DFT results

cubic MgS(100)/cubic ZnS(110) heterojunction by r2SCAN+rVV10 with HSE06 band edges → VBM of MgS relative to ZnS -0.339 eV, CBM of MgS relative to ZnS 0.0915 eV
orthorhombic AlInN$_2$(100) [wurtzite (11-20)]/hexagonal InN(10-10) by r2SCAN+rVV10 → work of separation W$_{sep}$ 1.78 J/m², minimum atom–atom distance between film and substrate 1.91 Å, interface dipole barrier 0.0571 eV
Fm-3m Fe3Si(100) on Pmc21 AlInN2(100) [wurtzite (11-20)] by r2SCAN+rVV10 (remark: this method failed a lab check: work of separation) → work of separation W$_{sep}$ 2.77 J/m²
MgS0.75Se0.125Te0.125/Cd0.0625Mg0.9375S on GaAs(110) by HSE06 + spin-orbit coupling → CBM of Cd$_{0.0625}$Mg$_{0.9375}$S relative to MgS$_{0.75}$Se$_{0.125}$Te$_{0.125}$ -0.0924 eV, VBM of MgS$_{0.75}$Se$_{0.125}$Te$_{0.125}$ relative to Cd$_{0.0625}$Mg$_{0.9375}$S 1.08 eV, computed bandgap of MgS$_{0.75}$Se$_{0.125}$Te$_{0.125}$ 3.28 eV, computed bandgap of Cd$_{0.0625}$Mg$_{0.9375}$S 4.26 eV
face-centered cubic Ag(110)/tetragonal CdAs$_2$(100), coincidence cell 3 by r2SCAN+rVV10 (remark: this method failed a lab check: work of separation) → work of separation W$_{sep}$ 1.36 J/m²
hexagonal C(0001)/fcc Au(111), coincidence cell 2 by r2SCAN+rVV10 → work of separation W$_{sep}$ 0.514 J/m², minimum atom–atom distance between film and substrate 3.39 Å, ΔΦ (C relative to Au) -1.10 eV
cubic Ir(100)/cation-ordered rock-salt Li$_3$NbO$_4$(100) by r2SCAN+rVV10 with HSE06 band edges (remark: this method failed a lab check: a barrier's change between two metals on one substrate) → n-type barrier height 1.97 eV, p-type barrier height 3.51 eV
1L SnS$_2$ in contact with Ni(111) by r2SCAN+rVV10 with HSE06 band edges (remark: the sheet didn't stay whole; this method failed a lab check: a barrier's change between two contacts, against spectra) → n-type barrier height 0.325 eV, p-type barrier height 2.14 eV
tetragonal NbP(103)/cubic C(100) by r2SCAN+rVV10 with HSE06 band edges (remark: this method failed a lab check: a barrier's change between two metals on one substrate) → n-type barrier height 4.30 eV, p-type barrier height 1.01 eV
tetragonal Nb$_5$Te$_4$(110)/TiSi$_2$(010) [Fddd], coincidence cell 3 by r2SCAN+rVV10 → work of separation W$_{sep}$ 1.23 J/m², minimum atom–atom distance between film and substrate 2.55 Å, ΔΦ (Nb$_5$Te$_4$ relative to TiSi$_2$) -0.294 eV
Mo$_7$Ti (P4/mmm), (211) facet by r2SCAN → surface energy σ 3.33 J/m²
brownmillerite-type Ca$_2$Al$_2$O$_5$(010)/loellingite FeAs$_2$(010) heterojunction by r2SCAN+rVV10 with HSE06 band edges → VBM of Ca$_2$Al$_2$O$_5$ relative to FeAs$_2$ -1.53 eV, CBM of Ca$_2$Al$_2$O$_5$ relative to FeAs$_2$ 2.43 eV
cubic AlSb(110)/cubic NaBr(100) by r2SCAN+rVV10 → work of separation W$_{sep}$ 0.262 J/m², minimum atom–atom distance between film and substrate 2.61 Å, interface dipole barrier 1.35 eV
cubic BaTe(100)/hexagonal CdS(11-20) heterojunction by r2SCAN+rVV10 with HSE06 band edges → VBM of BaTe relative to CdS 0.403 eV, CBM of BaTe relative to CdS 0.256 eV
cubic SrTl(110)/cubic InSb(110) by r2SCAN+rVV10 → minimum atom–atom distance between film and substrate 3.01 Å, interface dipole barrier -1.03 eV
ε-GaSe(0001)/tetragonal BaO$_2$(001) by r2SCAN+rVV10 → work of separation W$_{sep}$ 0.325 J/m², minimum atom–atom distance between film and substrate 2.99 Å, interface dipole barrier 0.246 eV